DFT results

| Compound | Symmetry | Case | Theory | Remark | Result |
|---|---|---|---|---|---|
| SrIrCoB2 | I-4m2 | - | BEEF-vdW | doubtful: it includes the strain energy of another functional's geometry | ΔHf -0.40 eV/atom |
| Hf3ZrN4 | P63/mmc | Bi substituting for Hf (site 1 of 2), 16.7% Bi | DFT-PBEsol | - | density of states within about 0.4 eV of the Fermi energy 0.215 states/eV per atom |
| Cs₂H₄AsPO₈ | #5 | - | SevenNet-l3i5 (machine-learned potential) | - | shear modulus (VRH average) 9.45 GPa; VRH Young's modulus 24.63 GPa; maximum zone-centre vibrational frequency of the computational cell 2434 cm-1; mixing enthalpy with respect to Fdd2 CsH₂PO₄ and Fdd2 CsH₂AsO₄ 1.111 meV atom⁻¹; Poisson's ratio (Voigt–Reuss–Hill average) 0.303; speed of sound (longitudinal, polycrystalline) 3.212 km/s |
| Pt₃IrCa₂Si₄ | #115 | neutral vacant Si site (site 2 of 3), supercell size: 30 atoms, reference: pure elements | DFT-r2SCAN | - | E_f 1.30 eV |
| InGa2 | Fd-3m | Hg substituting for In, 1 in 8 | r²SCAN+rVV10 | doubtful | density of states within about 0.4 eV of the Fermi energy 0.416 states/eV per atom |
| SnAl₃Ni₄RuLa₆ | #187 | neutral Ru-on-Ni antisite defect (12-fold site), supercell size: 30 atoms, reference: pure elements | DFT-PBEsol | - | E_f 0.43 eV |
| Zn₅Ag₂Rh | #139 | (100) surface, film 9.8 angstroms in thickness | DFT-r2SCAN | - | surface energy σ 1.23 J m⁻² |
| Rb₂Cs₂OAt₂ | #139 | (100) surface, film 5.7 angstroms in thickness | TASK | - | valence band maximum below the vacuum level 2.65 eV |
| Sc₇P₃ | #186 | neutral vacant P site, scandium-rich, 40 atoms/cell | WC | doubtful: it includes the strain energy of another functional's geometry | E_f 0.81 eV |
| ReWNb₂Se₈ | #25 | neutral Re-on-Se antisite defect (site 4 of 4), supercell size: 24 atoms, reference: pure elements | DFT-r2SCAN | doubtful: it includes the strain energy of another functional's geometry | E_f 4.49 eV |
| SnCu₄Au | #216 | Si at the Sn position, 1 out of 4 | PET-OMAD-S (machine-learned potential) | - | energy of substitution 0.45 eV |
| CrInScF₆ | #5 | - | DFT-r2SCAN | - | ΔHf -3.13 eV/atom |
| ZnSiPAs | I212121 | Ge substituting for P, 1 in 8 | DFT-HSE06 | doubtful: it includes the strain energy of another functional's geometry | energy of substitution 1.92 eV |
| Ag₂Au₂Sr | #139 | In at the Ag position, 1 out of 10 | DFT-r2SCAN | - | energy of substitution -0.46 eV |
| ordered YPt₂In₀.₅Al₀.₅ | #164 | (101̄0) surface, film 11.5 angstroms in thickness | DFT-HSE06 | - | calculated electronic band gap 0.00 eV |
| Cu₈Ni₄Sr | #139 | - | DFT-PBEsol | - | elastic stiffness c33 258.1 GPa; elastic stiffness c44 46.93 GPa; Poisson's ratio (Voigt–Reuss–Hill average) 0.318 |